{"compound": "cubic SnNiS", "space_group": "P2₁3", "method": "DFT (r2SCAN)", "average Bader volume of Ni [Å3]": 12.6, "average Bader volume of Sn [Å3]": 19.1, "average Bader volume of S [Å3]": 19.3}
{"compound": "Mn2CuZn9", "space_group": "P-1", "method": "DFT (r2SCAN)", "E_f [eV/atom]": -0.04}
{"compound": "monoclinic HgSrK₂F₈", "space_group": "P2/m", "method": "r2SCAN shifted to the HSE06 gap", "theoretical absorption threshold measured from the band-gap energy [eV]": 0.14, "energy at which direct absorption first reaches 10 per micrometre [eV]": 1.71, "ideal PCE at 0.5 μm absorber thickness (direct transitions only) [%]": 27.0}
{"compound": "orthorhombic Zn₅Pd₅Sr₂", "space_group": "Pmmm", "method": "DFT (r2SCAN)", "minimum palladium–zinc bond distance d_min [Å]": 2.57, "minimum strontium–palladium bond distance d_min [Å]": 3.04}